DFT results

With ωB97M-V//ωB97X-D3(BJ), we obtain for the gas-phase dissociation InMe2(CH2SiMe3) → InMe(CH2SiMe3) + CH3 (remark: not checked against measurements) a D_0 of 2.74 eV.